First-principles data

Calculations on a complex of NV⁻ and three side-position Si impurities (10% ²⁹Si) in diamond (0.5% ¹³C) at an applied strain of (+2, +2, 0)% with r2SCAN with core polarisation yield an isotropic hyperfine coupling of ¹³C at C1 of 155 MHz.